Calculated properties

| Formula | Symmetry | Method | Result |
|---|---|---|---|
| potassium hexahydroxoplumbate(IV) | R3̄, rhombohedral | r²SCAN | zz component of the K electric-field-gradient tensor in its principal axis system -0.64 ×10²¹ V/m²; EFG asymmetry parameter η at the K site 0.00; K quadrupolar coupling constant CQ (absolute value) 0.939 MHz; highest NQR transition frequency for K 0.470 MHz; zz component of the Pb electric-field-gradient tensor in its principal axis system -3.34 ×10²¹ V/m²; EFG asymmetry parameter η at the Pb site 0.00 |
| Fe9 O10 | P1̄, triclinic | r²SCAN+U | C45 -0.6 GPa; C46 -4.0 GPa; C56 -2.7 GPa |
| Cl1 I2 Ti1 | Amm2, orthorhombic | r²SCAN+U+rVV10 | E_f -1.22 eV per atom |
| Sc2InAl | P4/mmm | r²SCAN | E_f -0.51 eV per atom |